First-principles data

Ca2AuO3 (C2/m, #12); r2SCAN; mean distance from Au to its 4 nearest neighbours: 2.220 Å